First-principles data

AlTi₂B₂ (space group Cmmm) / r²SCAN / cell volume per atom 11 Å³/atom
FeNbB(101̄0) surface (space group P6̄2m) / r²SCAN / specific surface energy 3.4 J/m2
MgAg₃F₆ (space group P2₁/c), temperature: 300 / Boltzmann equation in the hybrid HSE06 / mode-averaged relative phonon linewidth ⟨Γ/ω⟩ (HSE06 + BTE, 300 K) 11.36 %
SnZr₂Y (space group Fm3̄m) / r²SCAN (remark: the magnetic order is undecided) / total magnetic moment per atom 0.0 μ_B/atom
V-phase Ni₄Ti₄Si₇(101) surface, spin polarization neglected / r²SCAN / specific surface energy 2.0 J/m2
rocksalt hafnium monoboride / r²SCAN / theoretical density 11.19 g/cm^3 / cohesive energy per atom 6.75 eV per atom / Fermi-level density of states 0.509 per eV per atom; vs measured: density 12.8 g/cm³ (cubic)
Sc5SbTe4 (space group I4/m), (001) surface / r²SCAN+rVV10 / electron work function 3.2 eV
ordered Sc₀.₂₅Al₀.₇₅N (space group Cm) / r²SCAN / phononic thermal conductivity κ_ph parallel to the crystallographic a axis at room temperature from the BTE at the r2SCAN level 75.83 W/m-K / κ_ph(300 K) parallel to b from the Peierls–Boltzmann equation at the r²SCAN level 107.47 W/m-K / lattice thermal conductivity κ_L in the c direction at room temperature from the phonon BTE with the r2SCAN functional 72.98 W/m-K / phonon mean free path at which the normalized cumulative κ_L reaches 0.5 (BTE with r2SCAN, T = 300 K) 128.0 nm / mean κ_lat at room temperature with no phonon–isotope scattering (r2SCAN phonon BTE) 84.63 W/m-K / four-phonon scattering fraction for heat-carrying modes at room temperature from the Boltzmann transport equation with r2SCAN 2.0 %